With r²SCAN, we obtain for AcCaO₆Re (space group P312, No. 149) a bandgap (r2SCAN, SOC not included) of 2.43 eV.
Calculations on BaF₈Mg₂ (space group C2/m, No. 12) with r²SCAN yield a bandgap (r2SCAN, SOC not included) of 2.02 eV.
Calculations on Ag₃AsSe₃ (space group C2/c, No. 15) with r²SCAN yield a bandgap (r2SCAN, SOC not included) of 1.49 eV.
Calculations on LiO₅PbV (space group C2/c, No. 15) with r²SCAN yield a bandgap (r2SCAN, SOC not included) of 1.98 eV.
With r²SCAN, we obtain for CsI₂K₅O₂ (space group Cmmm, No. 65) a bandgap (r2SCAN, SOC not included) of 1.33 eV.
Calculations on CeNa₂Rb₂S₄ (space group C2/m, No. 12) with r²SCAN yield a bandgap (r2SCAN, SOC not included) of 1.29 eV.
With r²SCAN, we obtain for Rb4HCl3 (space group Cmmm) a bandgap (r2SCAN, SOC not included) of 4.20 eV.
Calculations on C₆H₃N₅ (space group P2₁/c, No. 14) with r²SCAN yield a bandgap (r2SCAN, SOC not included) of 3.11 eV.